When tetragonal ZrInN2 (space group P4/nmm) (2/2 superlattice) is calculated with PBEsol, the density ρ is 7.934 g/cm³, the mean NN distance is 2.277 Å, the a-axis lattice constant is 3.218 Å, the unit-cell edge length c is 9.461 Å, the mean bond length at the Zr site for 6-fold coordination is 2.307 Å and the mean bond length at the In site for 6-fold coordination is 2.306 Å.
When B2 AuZn (space group Pm-3m) is calculated with PBEsol, the density ρ is 14.23 g/cm³, the mean NN distance is 2.709 Å, the a-axis lattice constant is 3.129 Å and the ⟨d⟩ from the Au site to its 8 NNs is 2.709 Å. Experiment gives it a = 3.152 Å (CsCl type (B2)).
We ran PBEsol on B2 CoGa and found that its density ρ is 9.354 g/cm³, its mean NN distance is 2.457 Å, its a-axis lattice constant is 2.837 Å and its ⟨d⟩ from the Ga site to its 8 NNs is 2.457 Å. Experimentally, it has a = 2.875 Å (B2).
We ran PBEsol on wurtzite magnesium telluride and found that its density ρ is 3.774 g/cm³, its mean NN distance is 2.788 Å, its a-axis lattice constant is 4.562 Å, its unit-cell edge length c is 7.414 Å and its ⟨d⟩ from the Mg site to its 4 NNs is 2.789 Å. When it is measured, the density is 3.85 g/cm³ (wurtzite) and a = 4.54, c = 7.39 Å (wurtzite, 298 K).
We ran PBEsol on chalcopyrite AgInS2 (space group I-42d) and found that its density ρ is 4.992 g/cm³, its mean NN distance is 2.486 Å, its a-axis lattice constant is 5.801 Å, its unit-cell edge length c is 11.34 Å and its ⟨d⟩ from the S site to its 4 NNs is 2.493 Å. As measured, it has a density of 4.92 g/cm³ (laforetite, given as specific gravity) and a = 5.828, c = 11.19 Å (chalcopyrite, 298 K, low-temperature form).
We ran PBEsol on fluorite-type SrCl2 (space group Fm-3m) (+1% biaxial strain in the (001) plane) and found that its density ρ is 3.157 g/cm³, its mean NN distance is 3.003 Å, its shortest Cl–neighbor distance in the first coordination shell is 3.003 Å, its distance from chlorine to the furthest atom in its first coordination sphere is 3.003 Å and its strain component in the direction normal to (001) is -0.562 %. Experiment gives unstrained SrCl2 (fluorite, Fm-3m) a density of 3.052 g/cm³ (300 K, X-ray).
We ran PBEsol on orthorhombic Pt2TeS (space group Fmmm) (remark: doubtful) and found that its density ρ is 10.41 g/cm³, its a-axis lattice constant is 7.243 Å, its unit-cell edge length c is 13.12 Å, its mean bond length at the S site for 4-fold coordination is 2.393 Å and its mean bond length at the Te site for 4-fold coordination is 2.528 Å.
When tetragonal AgAl4 (space group I4/mmm) is calculated with PBEsol, the density ρ is 4.426 g/cm³, the mean NN distance is 2.815 Å, the a-axis lattice constant is 2.884 Å, the unit-cell edge length c is 19.48 Å and the ⟨d⟩ from the Ag site to its 12 NNs is 2.835 Å.